First-principles data

## amorphous In-Zn mixed oxide with a molar In-to-Zn ratio of 1:3, In atom (bonded to 5 O; 3.67 Å from the defect) at an O vacancy holding two H (charge 0; as two H on metals; the missing O was bonded to 3 In and 1 Zn; nearest metals In at 1.7 Å, Zn at 2.3 Å, In at 2.4 Å, In at 2.7 Å and In at 3.6 Å)
LAK on r2SCAN geometries results
remark: such values missed their lab check, which had only other elements; a learned potential made the glass
¹¹⁵In quadrupolar coupling constant C_Q: 256 MHz

## amorphous In-Zn oxide (In:Zn = 2:1), In atom (bonded to 6 O; 3.58 Å from the defect) at an O vacancy with one H 3.7 Å away (charge -1; as H on metal; the missing O was bonded to 1 In and 2 Zn; the metals nearest to the vacant site are Zn at 1.7 Å, In at 1.8 Å, Zn at 1.8 Å, Zn at 3.0 Å and In at 3.4 Å)
HSE06 on r2SCAN geometries results
remark: such values missed their lab check, which had only other elements; a learned potential made the glass; it may ionize in a larger cell; metals trap two of the electrons, and in HSE06 such forms are almost never as stable as charge +1
¹¹⁵In quadrupolar coupling constant C_Q: -159 MHz

## amorphous InGaZnO4 cooled from the melt at 270 K/ps, In atom (bonded to 5 O; to 6 O without the defect; 3.43 Å from the defect) at an O vacancy holding one H (charge -1; as H on metal; the missing O was bonded to 1 In, 1 Ga and 2 Zn; nearest metals Ga at 1.7 Å, Zn at 1.9 Å, In at 2.1 Å, Zn at 2.2 Å and Zn at 3.4 Å)
r²SCAN results
remark: such values missed their lab check, which had only other elements; a learned potential made the glass; metals trap two of the electrons, and in HSE06 such forms are almost never as stable as charge +1
¹¹⁵In quadrupolar coupling constant C_Q: -256 MHz
η_Q: 0.39

## amorphous In-Ga-Zn oxide (In:Ga:Zn = 1:4:1), In atom (bonded to 5 O; to 4 O without the defect; 3.30 Å from the defect) at interstitial H (charge +1; as a hydroxyl; nearest metals Ga at 2.4 Å, Ga at 2.6 Å, In at 2.6 Å, Zn at 2.8 Å and In at 3.3 Å)
LAK on r2SCAN geometries results
remark: such values missed their lab check, which had only other elements; a learned potential made the glass; includes a lasting rearrangement of the glass
¹¹⁵In quadrupolar coupling constant C_Q: -233 MHz

## amorphous phase of In-Ga-Zn-O with 3:2:1 cation stoichiometry, In atom (bonded to 6 O; 3.19 Å from the defect) at an O vacancy holding one H (charge +1; as H on metal; the missing O was bonded to 1 Ga and 3 Zn; nearest metals Ga at 1.8 Å, Zn at 2.1 Å, Zn at 2.4 Å, Zn at 2.5 Å and In at 3.2 Å)
r²SCAN results
remark: such values missed their lab check, which had only other elements; a learned potential made the glass
¹¹⁵In quadrupolar coupling constant C_Q: 258 MHz
η_Q: 0.66

## amorphous In-Ga mixed oxide with a molar In-to-Ga ratio of 1:5, In atom (bonded to 5 O; 3.82 Å from the defect) at interstitial H (charge -1; as H on metal; nearest metals In at 1.8 Å, In at 2.0 Å, Ga at 2.8 Å, Ga at 2.8 Å and In at 3.2 Å)
r²SCAN results
remark: such values missed their lab check, which had only other elements; a learned potential made the glass; usually not the lowest form at this charge; includes a lasting rearrangement of the glass
¹¹⁵In quadrupolar coupling constant C_Q: 79 MHz
η_Q: 0.46

## amorphous In-Zn oxide (In:Zn = 5:1), In atom (bonded to 6 O; 3.08 Å from the defect) at interstitial H (charge +1; as a hydroxyl; nearest metals Zn at 2.4 Å, In at 2.6 Å, In at 2.7 Å, In at 3.0 Å and In at 3.1 Å)
LAK on r2SCAN geometries results
remark: such values missed their lab check, which had only other elements; a learned potential made the glass
¹¹⁵In quadrupolar coupling constant C_Q: -299 MHz

## amorphous phase of In-Ga-Zn-O with 1:3:2 cation stoichiometry, In atom (neighbours O at 2.03, 2.07, 2.19, 2.22 and 2.27 Å; nearest metal Ga at 3.05 Å; 2.29 Å from the defect) at an O vacancy (charge +2; the missing O was bonded to 2 In, 1 Ga and 1 Zn; nearest metals Zn at 2.2 Å, In at 2.3 Å, In at 2.3 Å, Ga at 2.9 Å and Ga at 3.2 Å)
LAK on r2SCAN geometries results
remark: such values missed their lab check, which had only other elements; a learned potential made the glass
¹¹⁵In quadrupolar coupling constant C_Q: -117 MHz
η_Q: 0.48

## amorphous In-Ga-Zn oxide (In:Ga:Zn = 3:1:1), In atom (bonded to 5 O; 4.00 Å from the defect) at an O vacancy (charge 0; the missing O was bonded to 2 In and 2 Zn; nearest metals Zn at 1.5 Å, In at 1.9 Å, In at 2.3 Å, Zn at 2.3 Å and Zn at 3.5 Å)
r²SCAN results
remark: such values missed their lab check, which had only other elements; a learned potential made the glass; it may ionize in a larger cell
¹¹⁵In quadrupolar coupling constant C_Q: 192 MHz
η_Q: 0.46

## amorphous phase of In-Ga-Zn-O with 3:1:2 cation stoichiometry, In atom (bonded to 5 O; to 6 O without the defect; 2.48 Å from the defect) at an O vacancy (charge +2; the missing O was bonded to 1 In, 2 Ga and 1 Zn; nearest metals Zn at 2.2 Å, Ga at 2.3 Å, Ga at 2.4 Å, In at 2.5 Å and Zn at 3.4 Å)
LAK on r2SCAN geometries results
remark: such values missed their lab check, which had only other elements; a learned potential made the glass
¹¹⁵In quadrupolar coupling constant C_Q: 172 MHz

## amorphous phase of In-Ga-Zn-O with 4:1:1 cation stoichiometry, In atom (with a share of the trapped electrons; neighbours O at 2.13, 2.19, 2.21 and 2.24 Å; nearest metal In at 2.87 Å; 4.19 Å from the defect) at interstitial H (charge -1; as a hydroxyl; nearest metals In at 2.5 Å, In at 2.5 Å, Zn at 2.5 Å, In at 2.8 Å and In at 3.0 Å)
r²SCAN results
remark: such values missed their lab check, which had only other elements; a learned potential made the glass; metals trap two of the electrons, and in HSE06 such forms are almost never as stable as charge +1; includes a lasting rearrangement of the glass; the sign means little, as η is near 1
¹¹⁵In quadrupolar coupling constant C_Q: -135 MHz
η_Q: 0.81

## amorphous phase of In-Ga-Zn-O with 1:1:2 cation stoichiometry, In atom (bonded to 5 O; to 6 O without the defect; 2.39 Å from the defect) at an O vacancy (charge +2; the missing O was bonded to 1 In and 2 Ga; nearest metals Ga at 1.8 Å, In at 2.4 Å, Ga at 2.7 Å, Ga at 3.2 Å and In at 3.6 Å)
LAK on r2SCAN geometries results
remark: such values missed their lab check, which had only other elements; a learned potential made the glass
¹¹⁵In quadrupolar coupling constant C_Q: -199 MHz

## amorphous In-Zn oxide (In:Zn = 1:1), In atom (bonded to 5 O; 2.60 Å from the defect) at interstitial H (charge +1; as a hydroxyl; nearest metals In at 2.6 Å, Zn at 2.6 Å, In at 2.6 Å, In at 2.7 Å and In at 3.2 Å)
HSE06 on r2SCAN geometries results
remark: such values missed their lab check, which had only other elements; a learned potential made the glass
¹¹⁵In quadrupolar coupling constant C_Q: -374 MHz

## amorphous In-Ga-Zn oxide (In:Ga:Zn = 5:1:3), In atom (bonded to 5 O at 2.05 to 2.28 Å), defect-free, quenched sample 6
r2SCAN with semicore states results
remark: such values missed their lab check, which had only other elements; a learned potential made the glass
¹¹⁵In quadrupolar coupling constant C_Q: -379 MHz

## amorphous phase of In-Ga-Zn-O with 2:3:1 cation stoichiometry, In atom (with a share of the trapped electrons; neighbours O at 2.10, 2.10, 2.29, 2.42 and 2.51 Å; nearest metal In at 2.88 Å; 3.04 Å from the defect) at interstitial H (charge -1; as a hydroxyl; nearest metals Ga at 2.5 Å, In at 2.6 Å, In at 2.7 Å, In at 3.0 Å and In at 3.2 Å)
HSE06 on r2SCAN geometries results
remark: such values missed their lab check, which had only other elements; a learned potential made the glass; it may ionize in a larger cell; metals trap two of the electrons, and in HSE06 such forms are almost never as stable as charge +1; the sign means little, as η is near 1
¹¹⁵In quadrupolar coupling constant C_Q: 269 MHz
η_Q: 0.88

## amorphous In-Ga mixed oxide with a molar In-to-Ga ratio of 1:2, In atom (bonded to 6 O; 3.10 Å from the defect) at interstitial H (charge -1; as H on metal; nearest metals In at 1.8 Å, Ga at 2.3 Å, Ga at 2.5 Å, In at 3.0 Å and In at 3.1 Å)
LAK on r2SCAN geometries results
remark: such values missed their lab check, which had only other elements; a learned potential made the glass; usually not the lowest form at this charge
¹¹⁵In quadrupolar coupling constant C_Q: 244 MHz

## amorphous In-Ga-Zn oxide (In:Ga:Zn = 10:1:1), In atom (bonded to 6 O at 2.10 to 2.41 Å), defect-free, quenched sample 5
LAK on r2SCAN geometries results
remark: such values missed their lab check, which had only other elements; a learned potential made the glass
¹¹⁵In quadrupolar coupling constant C_Q: 226 MHz

## amorphous In-Ga mixed oxide with a molar In-to-Ga ratio of 2:1, In atom (bonded to 5 O at 2.06 to 2.25 Å), melt-quench model no. 6, without defects
r2SCAN with semicore states results
remark: such values missed their lab check, which had only other elements; a learned potential made the glass
¹¹⁵In quadrupolar coupling constant C_Q: 184 MHz

## amorphous phase of In-Ga-Zn-O with 1:1:4 cation stoichiometry, In atom (bonded to 5 O; 2.85 Å from the defect) at interstitial H (charge -1; as a hydroxyl; nearest metals Zn at 2.3 Å, Zn at 2.7 Å, Zn at 2.7 Å, Ga at 2.8 Å and In at 2.8 Å)
HSE06 on r2SCAN geometries results
remark: such values missed their lab check, which had only other elements; a learned potential made the glass; metals trap two of the electrons, and in HSE06 such forms are almost never as stable as charge +1; includes a lasting rearrangement of the glass
¹¹⁵In quadrupolar coupling constant C_Q: -222 MHz

## amorphous phase of In-Ga-Zn-O with 2:1:3 cation stoichiometry, In atom (bonded to 6 O at 2.09 to 2.47 Å), melt-quench model no. 6, without defects
r2SCAN with semicore states results
remark: such values missed their lab check, which had only other elements; a learned potential made the glass; the sign means little, as η is near 1
¹¹⁵In quadrupolar coupling constant C_Q: 136 MHz

## amorphous In-Ga mixed oxide with a molar In-to-Ga ratio of 3:1, In atom (bonded to 6 O; 3.71 Å from the defect) at an O vacancy (charge +2; the missing O was bonded to 3 In and 1 Ga; nearest metals In at 2.2 Å, Ga at 2.2 Å, In at 2.3 Å, In at 2.5 Å and In at 3.3 Å)
r²SCAN results
remark: such values missed their lab check, which had only other elements; a learned potential made the glass; the structure isn't a minimum in HSE06
¹¹⁵In quadrupolar coupling constant C_Q: 188 MHz
η_Q: 0.71

## amorphous In-Ga mixed oxide with a molar In-to-Ga ratio of 1:1, In atom (bonded to 5 O at 2.05 to 2.16 Å), melt-quench model no. 8, without defects
r2SCAN with semicore states results
remark: such values missed their lab check, which had only other elements; a learned potential made the glass
¹¹⁵In quadrupolar coupling constant C_Q: 292 MHz

## amorphous phase of In-Ga-Zn-O with 5:1:6 cation stoichiometry, In atom (bonded to 6 O at 2.14 to 2.35 Å), melt-quench model no. 6, without defects
LAK on r2SCAN geometries results
remark: such values missed their lab check, which had only other elements; a learned potential made the glass
¹¹⁵In quadrupolar coupling constant C_Q: 80 MHz

## amorphous phase of In-Ga-Zn-O with 1:2:1 cation stoichiometry, In atom (bonded to 6 O; 3.73 Å from the defect) at an O vacancy (charge +2; the missing O was bonded to 1 In and 2 Zn; nearest metals Zn at 2.0 Å, In at 2.0 Å, Zn at 2.1 Å, Ga at 3.5 Å and In at 3.7 Å)
LAK on r2SCAN geometries results
remark: such values missed their lab check, which had only other elements; a learned potential made the glass; includes a lasting rearrangement of the glass
¹¹⁵In quadrupolar coupling constant C_Q: -132 MHz